Computed values

| formula | symmetry | theory | minimum optical phonon frequency ω_min at the Γ point (imaginary modes negative) [cm-1] |
|---|---|---|---|
| rhombohedral In4Ga3P5As2 | R3m | PET-OMAD-S (machine-learned potential) | 31.01 |
| orthorhombic In3GaNAs3 | Pmm2 | MACE-MPA-0 (machine-learned potential) | 39.59 |
| In3BP2As2 | R3m | DFT-r2SCAN | 38.26 |
| cuprite (cuprous oxide) | - | AM05 | 55.75 |